DFT results

r2SCAN+rVV10 predicts that the (001) facet of monoclinic NaErCl₄ in No. 13 has an adsorption energy of CO by the try's functional of -0.68 eV.